DFT results

amorphous indium gallium zinc oxide with an atomic ratio of In:Ga:Zn = 2:1:2, O atom (bonded to 4 In at 2.12 to 2.25 Å), defect-free, quenched sample 1 by r²SCAN with semicore states (remark: such values missed their lab check; a learned potential made the glass) → quadrupole coupling C_Q of ¹⁷O 1.21 MHz
InGaZnO₄ (amorphous), O atom (bonded to 1 In, 1 Ga and 1 Zn; to 1 In, 1 Ga and 2 Zn without the defect; 2.60 Å from the defect) at an O vacancy holding one H (charge +1; as H on metal; the missing O was bonded to 1 In, 1 Ga and 1 Zn; nearest metals Zn at 1.9 Å, Ga at 2.0 Å, In at 2.2 Å, Ga at 2.6 Å and Ga at 2.9 Å) by HSE06 on r²SCAN geometries (remark: such values missed their lab check; a learned potential made the glass) → quadrupole coupling C_Q of ¹⁷O 4.24 MHz